Q: What does PBEsol on HSE06 geometries give for the (S_O–Cu_i) defect complex in monoclinic HfO2 (charge 0, spin 1/2, on the O site with 3 Hf at a mean 2.08 Å, about C1 symmetry, nucleus: Cu with 2 O at 1.98 to 2.31 Å, 1 S at 2.20 Å and 4 Hf at 2.65 to 2.84 Å, part of the defect and with the most spin) (remark: not checked against measurements; this charge is never the stable one)?
A: The ⁶³Cu quadrupole coupling constant C_Q is -33.7 MHz.